With r²SCAN, we obtain for Sc8GaB18 (R-3m) (far pair) a density of states N(E) averaged over approximately EF ± 0.4 eV of 0.252 states/eV per atom and a defect pairing energy (negative when pairing is favourable) of 0.151 eV.